{"formula": "Ba3Co4N4Na", "sg": "Pma2, #28", "xc": "DFT (r2SCAN)", "E_form [eV/atom]": -0.4}
{"formula": "Ge2ScZn2", "sg": "P-3m1, #164", "case": "no spin", "xc": "DFT (r2SCAN)", "E_form [eV/atom]": -0.3}
{"formula": "LaSc3Si3", "sg": "Cmcm, #63", "xc": "DFT (r2SCAN)", "E_form [eV/atom]": -0.7}
{"formula": "Y3ZrO6", "sg": "R-3", "xc": "DFT (r2SCAN)", "E_form [eV/atom]": -3.7}
{"formula": "Fe4LuP2", "sg": "P4_2/mnm, #136", "case": "no spin", "xc": "DFT (r2SCAN)", "E_form [eV/atom]": -0.4}
{"formula": "MnO5Sr2Y", "sg": "P-42_1m, #113", "xc": "r²SCAN+U", "E_form [eV/atom]": -3.0}
{"formula": "YNbPd2Se5", "sg": "P1", "xc": "r²SCAN+rVV10", "E_form [eV/atom]": -1.0}
{"formula": "CdBe2O3", "sg": "R-3c", "xc": "DFT (r2SCAN)", "E_form [eV/atom]": -2.2}
{"formula": "O3TcTl", "sg": "Pm-3m, #221", "xc": "DFT (r2SCAN)", "E_form [eV/atom]": -1.3}
{"formula": "Cu2Se5Ta2", "sg": "P2_1/m, #11", "xc": "r²SCAN+rVV10", "E_form [eV/atom]": -0.7}
{"formula": "BiCrMg2", "sg": "P2/m, #10", "xc": "r²SCAN+rVV10", "E_form [eV/atom]": -0.1}
{"formula": "Fe4S3", "sg": "P-1", "xc": "r²SCAN+rVV10", "E_form [eV/atom]": -0.4}
{"formula": "Cu4Li22O13", "sg": "C2/m, #12", "xc": "DFT (r2SCAN)", "E_form [eV/atom]": -1.7}
{"formula": "BaY2SnSe6", "sg": "P21/m", "xc": "DFT (r2SCAN)", "E_form [eV/atom]": -1.7}
{"formula": "P4Ru3", "sg": "Pm, #6", "xc": "r²SCAN+rVV10", "E_form [eV/atom]": -0.6}
{"formula": "CuO10Zn9", "sg": "P1, #1", "xc": "r²SCAN+U+rVV10", "E_form [eV/atom]": -1.6}
{"formula": "H2O2V", "sg": "P-3m1, #164", "xc": "r²SCAN+U", "E_form [eV/atom]": -1.5}
{"formula": "AlSb3Zn3", "sg": "C2, #5", "xc": "r²SCAN+rVV10", "E_form [eV/atom]": -0.1}
{"formula": "AsCo3Fe3LiP3", "sg": "P-6m2, #187", "xc": "DFT (r2SCAN)", "E_form [eV/atom]": -0.4}
{"formula": "Al2CoSi", "sg": "C2/m, #12", "xc": "DFT (r2SCAN)", "E_form [eV/atom]": -0.2}
{"formula": "Na2Mn(SeO4)2·2H2O", "sg": "P2_1/c, #14", "xc": "r²SCAN+U", "E_form [eV/atom]": -1.4}
{"formula": "Co7Fe", "sg": "P-6m2, #187", "xc": "DFT (r2SCAN)", "E_form [eV/atom]": 0.0}
{"formula": "Fe3Mn4Mo", "sg": "Fmmm, #69", "xc": "DFT (r2SCAN)", "E_form [eV/atom]": 0.2}
{"formula": "Cl7IS", "sg": "P2_1/c, #14", "xc": "rev-vdW-DF2", "E_form [eV/atom]": -0.4}